| formula | symmetry | functional | remark | ΔH_mix relative to AsSeBr (P21/m) and AsSBr (P21/m) [meV atom⁻¹] |
|---|---|---|---|---|
| As2SeSBr2 | Pm, No. 6 | HSE03 | doubtful: it includes the strain energy of another functional's geometry | 3.362 |